{"compound": "ordered Hf0.5Zr0.5O2", "space_group": "Pc", "system": "Hf-site Ti complexed with a H interstitial defect (Ti_Hf–H_i), polar o-phase, alternating Hf and Zr (001) layers, charge state -3, total spin S = 1, near-C1 point symmetry", "method": "r2SCAN on HSE06 geometries", "net spin on all the H atoms [electrons]": 0.02, "net spin on all the Hf atoms [electrons]": 0.04, "net spin on all the O atoms [electrons]": 0.23, "net spin on all the Ti atoms [electrons]": 1.57, "net spin on all the Zr atoms [electrons]": 0.14}